{"compound": "ZrNiAl", "space_group": "P-62m, #189", "method": "DFT-LDA", "mean density of states in a window of roughly ±0.4 eV centred on EF [states/eV per atom]": 0.577}
{"compound": "InSbTe3", "space_group": "R3m, #160", "system": "ultrathin sheet, 1 layer", "method": "PBE+D3(BJ)", "remark": "doubtful", "electron affinity χ [eV]": 4.90}